## InGaZnO$_4$ (amorphous, low density, 5.53 g/cm³), Ga atom (neighbours O at 1.80, 1.91, 1.94 and 1.95 Å; nearest metal Zn at 2.79 Å; 2.25 Å from the defect) at an O vacancy holding two H (charge +1; as two H on metals; the missing O was bonded to 2 In, 1 Ga and 1 Zn; nearest metals Ga at 1.7 Å, Zn at 2.0 Å, In at 2.6 Å, In at 2.9 Å and Ga at 3.1 Å)
HSE06 on r2SCAN geometries results
remark: a learned potential made the glass; the structure isn't a minimum in HSE06; this form is never the stable one in HSE06
local s spin magnetization inside the PAW sphere: -0.004 electrons
α minus β p-electron population in the atom's PAW sphere: 0.002 electrons
atomic d spin population ρ$_d$ within the PAW radius: 0.009 electrons

## freestanding (110)-oriented tetragonal HfO$_2$ (P42/nmc) thin film with a thickness of 6 cation layers, 3.6 × 3.6 × 5.2 Å cell setting, +3% equibiaxial strain, adsorbate-free, no symmetry breaking allowed
r2SCAN+rVV10 results
remark: this method missed its lab check; keeps its phase only while its symmetry is held
cation interlayer relaxation Δd_1,2 vs. bulk (counted from the surface inward, top and bottom averaged): 2.1 %
cation interlayer relaxation Δd_2,3 vs. bulk (counted from the surface inward, top and bottom averaged): 1.1 %
cation interlayer relaxation Δd_3,4 vs. bulk (counted from the surface inward, top and bottom averaged): 0.6 %

## 4H-silicon carbide, defect pair of a Si vacancy defect and a Ti substitutional on Si, 4H polytype, charge -2, spin 1, on the hexagonal site of Si and the quasi-cubic site of Si, about Cs symmetry, nucleus: Si with 4 C at 1.83 to 1.91 Å, 1.83 Å from the atom with the most spin, mean of 2 alike, the highest in isotropic coupling's size of 3 such
r2SCAN on HSE06 geometries results
remark: the isotropic part lacks core polarization
A$_{iso}$(²⁹Si): 12.6 MHz
anisotropic HF interaction constant b for ²⁹Si (defined by A∥ = a + 2b): 0.10 MHz

## clean Ru(0001), reaction Ru(PhEt)(Et-chd) → Ru(PhEt)* + Et-chd* (Ru(PhEt)(Et-chd) = (1-ethyl-1,4-cyclohexadiene)(ethylbenzene)ruthenium) at a full inhibitor layer of ethanol (bound by EtOH → C2H5O* + ½ H2; 5.7 per nm²), 1.57 nm² supercell
optB88-vdW//r2SCAN+rVV10 results
remark: not checked against measurements; from a constrained structure, not a true saddle; the inhibitors move aside, over an unknown barrier
apparent activation energy relative to the separated reactants: 4.34 eV
activation energy E$_a$ referenced to the adsorbed state: 5.31 eV
TS energy on the inhibited surface relative to that on the uninhibited surface, each at its best site: 6.16 eV